compound & space group & case & method & remark & result & experiment \\
\hline
Bi$_3$In$_3$Se$_8$ & R-3m & point defect Sb$_{\mathrm{Bi}}$, sublattice concentration 1/6 & PBEsol & - & density of states within about 0.4 eV of the Fermi energy 0.248 states/eV per atom & - \\
(110)-oriented PbSrSe$_2$ surface & P4/mmm & t$_{film}$ = 12.3 Å & PBEsol & - & ionization potential (IP) 4.26 eV & - \\
Mn$_3$NbTiHf & I4/mmm & - & PBEsol & - & net spin moment 0.08 μB/atom & - \\
(101)-oriented Fe$_2$BaSi$_2$ surface & I4/mmm & t$_{film}$ = 15.2 Å & SOGGA & - & density of states within about 0.2 eV of the Fermi energy 0.855 states/eV per atom; spin polarisation near the Fermi level -30.03 %; maximum site-projected spin moment 2.031 Bohr magnetons & - \\
GeBi$_2$Te$_4$ & R-3m & point defect P$_{\mathrm{Te}}$ (3-fold site), sublattice concentration 1/16 & HSE06 & - & computed widest gap in the density of states around E$_F$ 0.886 eV; computed energy gap between occupied and unoccupied states 0.000 eV & undoped GeBi2Te4 (trigonal, R-3m): band gap = 0.19 eV \\
Y$_8$Sb$_3$Te$_4$S & R-3m & - & OFR2 & - & density of states within about 0.4 eV of the Fermi energy 0.432 states/eV per atom & - \\
(110)-oriented Mo$_4$WTa$_5$ surface & P4/mmm & t$_{film}$ = 4.5 Å & HISS & doubtful: it includes the strain energy of another functional's geometry & specific surface energy 3.29 J/m² & - \\
Pd4Ni2Ge2Si & Amm2 & (010) surface, 21.7 Å film & HISS & doubtful: it includes the strain energy of another functional's geometry & specific surface energy 1.75 J/m² & - \\
CrTaB$_4$ & P6/mmm & point defect Ti$_{\mathrm{Cr}}$, sublattice concentration 1/4 & PBEsol & - & ΔE$_{sub}$ -2.22 eV & - \\
zinc silicate phase II & - & point defect Zr$_{\mathrm{Zn}}$, sublattice concentration 1/8 & r2SCAN & - & computed widest gap in the density of states around E$_F$ 2.034 eV; computed energy gap between occupied and unoccupied states 2.034 eV & undoped Zn2SiO4 (willemite, R-3): band gap = 5.4 eV \\
Al$_3$Ga$_2$N$_5$ & Imm2 & - & r2SCAN & - & a 3.128 Å; cell parameter along the b axis 15.64 Å; unit-cell edge length c 4.414 Å & - \\
Be2HgZnSe4 & Cm & - & r²SCAN+D3(BJ) & - & volume per atom 21.0 Å3/atom & - \\
Ti6CSb2 & Fm-3m & (101) surface, 9.6 Å film & HSE06 & - & density of states within about 0.2 eV of the Fermi energy 0.720 states/eV per atom & - \\
AuAgCa$_2$As$_2$ & - & slab cut parallel to the (11-20) plane, with a thickness of about 9 Å & PBEsol & - & conduction band minimum below the vacuum level 3.72 eV & - \\
AsP2S6 & P-31m & - & HSE06+D3(BJ) & - & density of states within about 0.4 eV of the Fermi energy 0.268 states/eV per atom & - \\
BiLaO$_2$I$_2$ & P4mm & - & HSE06+D3 & - & 50th-percentile optical transition energy 6.670 eV & - \\